Calculated properties

We ran DFT (PBEsol) on Nb6C5N in P-31m and found that its formation energy is -0.70 eV per atom. We ran PET-OMat-S (machine-learned potential) on AuRhS₂ (gold rhodium sulfide) in #13 (remark: without LO-TO splitting) and found that its highest zone-center phonon is 388 cm⁻¹. When HfV₂N₂ (hafnium vanadium nitride) in #71 (fixed HfTi₂N₂ cell) is calculated with DFT (PBEsol), the elastic Debye temperature is 482.8 K. We ran r2SCAN meta-GGA on Ti₂N₂S in #36 (uniaxial [001] strain of +2%) and found that its lowest optical phonon at the zone centre (negative if imaginary) is 76.33 cm⁻¹, its mean electronic relative permittivity is 7.143 and its long-wavelength refractive index (mean over directions) is 2.673. When the Ni-Pd-Fe compound NiPd₂Fe in #123 (+1% isotropic strain within the (001) plane) is calculated with DFT (PBEsol), the lattice constant a is 3.812 Å, the lattice constant c is 3.584 Å, the density is 10.44 g/cm³, the mean distance to the nearest neighbour is 2.616 Å, the shortest distance from Fe to its first shell of neighbours is 2.616 Å and the longest distance from Fe to its first shell of neighbours is 2.696 Å. When Sc4SSeTe4 in Cm is calculated with evGW0@PBEsol, the calculated smallest direct gap is 1.655 eV. When Ni₆Pt₂LaCaB₂ in #191 (+2% isotropic strain within the (0001) plane) is calculated with vdW-DF, the density of states within about 0.4 eV of the Fermi level is 0.478 states/eV per atom. We ran PBEsol+DMFT on the Zr-Mn-Ga-Sn compound ZrMn₆GaSn₅ in #187 and found that its largest lasting moment of a d shell in the paramagnet is 3.029 μB and its largest instantaneous moment of a d shell is 3.319 μB. When the Mg-Ir-Ni-In compound Mg₄IrNiIn₂ in #187 is calculated with vdW-DF3-opt1, the volume is 18.6 Å³ per atom. We ran HSE06 hybrid DFT on HfSnPt₂S₈ (hafnium tin platinum sulfide) in #10 (-2% isotropic strain within the (001) plane) and found that its calculated band gap is 0.73 eV. We ran DFT-LDA on B2 CoFe in Pm-3m (+1.5% biaxial strain in the (110) plane) and found that its density of states within about 0.2 eV of the Fermi level is 0.923 states/eV per atom, its mean Fermi velocity is 3.244 10⁵ m/s, its spin polarisation near the Fermi level is -65.98 %, its largest spin moment on one atom is 2.613 μB, its magnetocrystalline anisotropy (positive for an easy axis) is -0.026 meV/atom and its magnetocrystalline anisotropy per volume (positive for an easy axis) is -0.386 MJ/m³. As measured, unstrained Fe0.5Co0.5 (B2, Pm-3m) has an ordered moment of 3 μB (for Fe, ordered alloy, approximate value, polarised neutron diffraction). As measured, unstrained Fe0.5Co0.5 (alloy) has a magnetic anisotropy constant of -0.0068 MJ/m³ (293 K, K1). When the Mg-Sc-Ni compound Mg₂ScNi₉ in #166 is calculated with DFT (PBEsol), the lattice constant a is 4.711 Å, the lattice constant c is 23.32 Å, the density is 6.909 g/cm³ and the mean distance to the nearest neighbour is 2.446 Å. We ran HSE06 hybrid DFT on Mo₂TiVO₈ (molybdenum titanium vanadium oxide) in #65 (remark: not the ground state) and found that its calculated band gap is 0.00 eV. When CrFe5Al4 in P4/mmm (+1.5% uniaxial strain along [001]) is calculated with MACE-MPA-0 (machine-learned potential), the energy relative to the unstrained cell is 1.002 meV/atom and the uniaxial stress, positive in tension is 1.743 GPa. We ran HSE06 hybrid DFT on Zn₃PbSSe₃ in #156 and found that its formation energy is -0.70 eV per atom. We ran r2SCAN meta-GGA on Sc₂GaB₂P₄N in #44 and found that its calculated band gap is 0.00 eV.